First-principles data

r²SCAN+rVV10 gives a neutral Pd vacancy in MgScPdNi (space group F-43m) (32-atom cell, from the pure elements) a defect formation enthalpy ΔHf of 1.9 eV.
LDA+U predicts that GdVO₄ (gadolinium vanadate) (space group No. 141) has a largest single-site spin moment (m_max) of 6.859 μ_B.